At the r²SCAN level, SrZr4C3N2 in R-3m shows a heat of formation of -1.21 eV/atom.